Computed values

CaPdGa in P2_1/c, (100) plane strained biaxially by +3%, remaining dimensions unchanged by DFT (r2SCAN) -> DOS near EF (about ±0.4 eV) 0.393 states/eV per atom, strain energy Es 13.26 meV atom⁻¹, avg. in-plane stress (+ = tension) 3.125 GPa
InNi8CuSn2 in P3m1, lattice fixed to that of PdNi8CuSn2 by r²SCAN+rVV10 -> DOS near EF (about ±0.4 eV) 0.745 states/eV per atom
CdFe2O4 in Imma, on the lattice of MgFe2O4 by vdW-DF-cx -> DOS near EF (about ±0.4 eV) 0.272 states/eV per atom, spin polarization near the Fermi level 28.72 %, largest single-site spin moment (m_max) 3.513 μB
As8Te3 in R-3m, -3% (0001) biaxial strain by rev-vdW-DF2 -> DOS near EF (about ±0.4 eV) 0.237 states/eV per atom, strain energy Es 14.20 meV atom⁻¹, avg. in-plane stress (+ = tension) -2.950 GPa
Mo2ReSnS8 in Pmm2, 57% unlike-species pairs, Pmm2 ordering by rVV10 -> DOS near EF (about ±0.4 eV) 0.386 states/eV per atom
Ag4PbGeS6 in Cm, external pressure of 8 GPa by DFT (PBEsol) -> DOS near EF (about ±0.4 eV) 0.260 states/eV per atom
W2Fe6SiGe3 in I4mm, -1.2% biaxial strain in the (001) plane by DFT (PBEsol) -> DOS near EF (about ±0.4 eV) 0.691 states/eV per atom, strain energy Es 4.665 meV atom⁻¹, avg. in-plane stress (+ = tension) -5.141 GPa
TaMo3Se6Te2 in Cm, uniaxial strain ε = +2% along [100] by HISS -> DOS near EF (about ±0.4 eV) 0.281 states/eV per atom
BiNi2F9 in P321 by rSCAN -> DOS near EF (about ±0.4 eV) 0.194 states/eV per atom, spin polarization near the Fermi level 65.51 %, largest single-site spin moment (m_max) 1.030 μB
CmPd3 in Pm-3m by rMS-RPBEl -> DOS near EF (about ±0.4 eV) 0.681 states/eV per atom, largest single-site spin moment (m_max) 6.943 μB
VW3O8 in Immm, uniaxial strain ε = -3.6% along [001] by DFT (PBEsol) -> DOS near EF (about ±0.4 eV) 0.412 states/eV per atom, spin polarization near the Fermi level 4.14 %, largest single-site spin moment (m_max) 0.960 μB, strain energy Es 25.96 meV atom⁻¹, uniaxial stress σ (positive in tension) -20.91 GPa
ScGe3BiTe6 in R3m, external pressure of 6 GPa by r²SCAN+rVV10 (remark: doubtful: the average over energy may be far from the value at the Fermi level itself, and can even change the other way) -> DOS near EF (about ±0.4 eV) 0.277 states/eV per atom
Fe2Rh3Ge in P-3m1 by DFT (LDA) -> DOS near EF (about ±0.4 eV) 1.042 states/eV per atom, spin polarization near the Fermi level -53.27 %, largest single-site spin moment (m_max) 2.876 μB
Ti3VS3Se5 in P3m1 by rev-vdW-DF2 -> DOS near EF (about ±0.4 eV) 0.496 states/eV per atom, spin polarization near the Fermi level -10.24 %, largest single-site spin moment (m_max) 0.717 μB
Nb2SSeTe2 in P3m1, 0% unlike-species pairs, P3m1 ordering by r²SCAN+rVV10 -> DOS near EF (about ±0.4 eV) 0.727 states/eV per atom
BaSrSi4 in P6/mmm by DFT (PBEsol) -> DOS near EF (about ±0.4 eV) 0.498 states/eV per atom
Ti3TaC3 in Cmcm, +0.8% (010) biaxial strain by mBEEF -> DOS near EF (about ±0.4 eV) 0.357 states/eV per atom
NiO in I4/mmm, spin-parallel state by rev-vdW-DF2 -> DOS near EF (about ±0.4 eV) 0.835 states/eV per atom, spin polarization near the Fermi level -18.36 %, largest single-site spin moment (m_max) 1.064 μB [experiment: NiO (Fm-3m): ordered moment 2 μB (for Ni, bulk)]
UPd2Si2 in I4/mmm by DFT (PBEsol) -> DOS near EF (about ±0.4 eV) 1.468 states/eV per atom, largest single-site spin moment (m_max) 1.919 μB [experiment: ordered moment 2 μB (ThCr2Si2 type, for U)]
Sb2CrO2S3 in I4/mmm, treated as non-magnetic by rev-vdW-DF2 -> DOS near EF (about ±0.4 eV) 0.839 states/eV per atom
Ni5AgIn9 in P31m, (0001) plane strained biaxially by +2%, remaining dimensions unchanged by DFT (PBEsol) -> DOS near EF (about ±0.4 eV) 0.330 states/eV per atom, avg. in-plane stress (+ = tension) 4.212 GPa
Ba5SrLa2Cd8 in I4/mmm by DFT (PBEsol) -> DOS near EF (about ±0.4 eV) 0.833 states/eV per atom
C18H8N4Se2 in C2/m, external pressure of 1 GPa by r²SCAN+D3(BJ) -> DOS near EF (about ±0.4 eV) 0.146 states/eV per atom
Pu3Cd in P4mm by PBEsol+SOC -> DOS near EF (about ±0.4 eV) 2.501 states/eV per atom, largest single-site spin moment (m_max) 3.695 μB, largest absolute orbital contribution to an atom's magnetic moment 1.485 μB